DFT results

When the reaction Mo((CH3)3CN)2Cl* → Mo((CH3)3CN)Cl* + (CH3)3CN* on Mo(110) is calculated with optB88-vdW//rev-vdW-DF2 (remark: this method puts whole depositions too far uphill), the Δ_rE for separately adsorbed species is -1.08 eV.
When the surface reaction cyclo[C(C(CH3)2)CHCHC(CH3)(O)CHCH](a) → cyclo[C(C(CH2)(CH3))CHCHC(CH3)(O)CHCH](a) + H(a) on the Ru(10-11) facet is calculated with RPBE//rev-vdW-DF2 (remark: not checked against measurements), the Δ_rE for separately adsorbed species is -0.39 eV.
When the reaction Rh(cod)* + O* → Rh(cyclo[CH2CH2CHCHCH2CHCHCH])* + OH* on Rh(111) (cod: 1,5-cyclooctadiene) is calculated with rev-vdW-DF2 (remark: this method puts whole depositions too far uphill), the Δ_rE for separately adsorbed species is 0.40 eV.
We ran r2SCAN+rVV10 on the reaction O-H* + Mo(cht)(CO)3 → O-Mo(CO)3(cht·H)* (Mo(cht)(CO)3 = tricarbonyl(cycloheptatriene)molybdenum) on model SiOCH: methylated a-SiO2, 2.8 Si-CH3 nm⁻², 1.4 OH nm⁻² (supercell area of 1.45 nm²) (remark: not checked against measurements; a structure isn't fully relaxed; one patch of a glass that a learned potential made; the slab may have a lower form) and found that its reaction energy from the separated reactants to the adsorbed products is -0.65 eV.